Computed values

Q: What does LDA give for Al2K2SeS3 (P1, No. 1) (remark: doubtful: it includes the strain energy of another functional's geometry)?
A: The excess enthalpy over a mechanical mixture of C2 KAlS2 and C2 KAlSe2 is -2.100 meV per atom.